Calculated properties

hexagonal BaNiIn [P6_3/mmc] | HSE06 (remark: doubtful: it includes the strain energy of another functional's geometry) | formation energy per atom -0.14 eV per atom
rhombohedral LaAuO2 [R-3m], biaxial ε_∥ = +0.5%, (0001) plane | HSE06 | lattice constant a 3.890 Å | c-axis lattice parameter 17.82 Å | ρ 7.848 g/cc | mean nearest-neighbour distance 2.111 Å | minimum first-shell distance around Au 2.000 Å | distance from Au to its farthest first-shell neighbor 2.000 Å
rhombohedral ZrSHCl [R3m], -2.4% [1-100] uniaxial strain | r2SCAN+D3(BJ) | cell volume per atom 16.7 Å3/atom
LaTiCu2Ga [I-4m2] | optB86b-vdW | formation energy per atom -0.27 eV per atom
tetragonal Ag4TeSe [P4mm] | PBEsol (remark: doubtful: the gap is so narrow that the bands may be crossed or inverted) | calculated lowest direct band-gap energy E_dir 1.125 eV
hexagonal RuAl5 [P-62m] | HSE06 | cell volume per atom 14.7 Å3/atom
CuCd2InSe4 [Cm], -1% biaxial strain in the (010) plane | r2SCAN | lowest optical-branch frequency at the BZ center (negative for an imaginary mode) 35.82 cm^-1
tetragonal Au2BrI [P-42_1m], +1% uniaxial deformation along [110], cell otherwise fixed | HSE06+D3(BJ) (remark: without LO-TO splitting) | highest optical phonon frequency at Γ 239 cm^-1
orthorhombic Ga3AlAs4 [Amm2] | r2SCAN | lowest optical-branch frequency at the BZ center (negative for an imaginary mode) 63.82 cm^-1 | average lattice thermal conductivity at 300 K 34.90 W m⁻¹ K⁻¹ | directionally averaged lattice thermal conductivity at 300 K without isotope scattering 35.59 W m⁻¹ K⁻¹
tetragonal TiNbSb [I4/mmm] | vdW-DF3-opt2 | cell volume per atom 19.3 Å3/atom
WPt2 [I4/mmm] | PBEsol (remark: doubtful) | mean Fermi velocity ⟨v_F⟩ 2.313 10⁵ m/s
Mo6B2Ge [P312] | MS-PBEl | mean density of states in a window of roughly ±0.4 eV centred on E_F 0.571 states/eV per atom | E_mix (ref. Mo2Ge and Mo2B, both P-31m) 170.2 meV per atom
rhombohedral Sc2PbZrO6 [R3] | HSE06 | CBM effective mass 1.12 mₑ
tetragonal NaLiS [P4_2/mmc] | TPSS | cell volume per atom 20.0 Å3/atom
hexagonal BaSbSi [P-6m2] | SCAN | formation energy per atom -0.46 eV per atom
CsKSb2O4 [C2] | SevenNet-l3i5+D3(BJ) (machine-learned potential) (remark: doubtful: it relaxed to a cell whose proportions differ from the given one's by over 8%) | formation energy per atom -1.57 eV per atom
rhombohedral SnSi7 [R3] | r2SCAN | cell volume per atom 19.7 Å3/atom
TiMo3 [P4/mmm] | OFR2 | formation energy per atom -0.10 eV per atom
orthorhombic MnNi5 [Cmmm], applied [100]–[010] shear of +3.38% | r2SCAN+rVV10 | mean density of states in a window of roughly ±0.2 eV centred on E_F 0.658 states/eV per atom | spin polarization near the Fermi level -55.07 % | largest local spin magnetic moment μ_spin 3.581 Bohr magnetons | strain energy E_s 5.875 meV per atom | shear stress component 5.059 GPa
Sc3Pd2Ni [P4/mmm] | PBEsol+DMFT | calculated E_gap 0.00 eV
K2NiF4-type Ca2SiO4 [I4/mmm] | TASK | calculated E_gap 6.03 eV
VCo3Al2 [P4/mmm], +2.4% uniaxial strain along [001], other dimensions held | HISS | mean density of states in a window of roughly ±0.2 eV centred on E_F 0.354 states/eV per atom | spin polarization near the Fermi level -13.80 % | largest local spin magnetic moment μ_spin 1.705 Bohr magnetons
hexagonal CrSnO2 [P6_3/mmc] | LDA | mean density of states in a window of roughly ±0.2 eV centred on E_F 0.168 states/eV per atom | spin polarization near the Fermi level 40.66 % | largest local spin magnetic moment μ_spin 2.761 Bohr magnetons
cubic Bi3FeO [Pm-3m] | r2SCAN (remark: not the ground state) | largest local spin magnetic moment μ_spin 3.264 Bohr magnetons
gamma-TiAl [P4/mmm] | SCAN | cell volume per atom 16.0 Å3/atom
orthorhombic Ca2Ag2Al [Immm] | r2SCAN | formation energy per atom -0.34 eV per atom
hexagonal TeAsI [P6_3mc] | rVV10 | cell volume per atom 33.0 Å3/atom
monoclinic BaAu2Bi2 [P2_1/m], lattice parameters set to BaAu2Sb2 values | r2SCAN | lowest optical-branch frequency at the BZ center (negative for an imaginary mode) 30.97 cm^-1
monoclinic Sc6Sn2SiTe3 [C2/m], at a pressure of 0.5 GPa | HSEsol+SOC | calculated E_gap 0.00 eV
Zn5SeTe4 [R-3m] | SevenNet-0 (machine-learned potential) (remark: without LO-TO splitting) | highest optical phonon frequency at Γ 139 cm^-1
orthorhombic Ni2CuAl3 [Cmmm] | HSE06 | calculated E_gap 0.00 eV
monoclinic TaNb3BC3 [Cm] | PET-OMat-S (machine-learned potential) | Debye temperature (elastic) 522.2 K